First-principles data

At the r2SCAN level, a near-interfacial (V_O + N) defect in the a-Al2O3/bixbyite In2O3(001) heterostructure (2.4 Å into the bixbyite In2O3 from interface 1) (remark: one site in one model; the passivant doesn't stay bonded at the defect; the defect moves or rebonds away from this site; includes a wider rearrangement of the stack; an unsure charge correction; the same calculation in HSE06 missed its lab check) shows a transition level above valence band of bixbyite In2O3 (+5/+4) of 0.38 eV.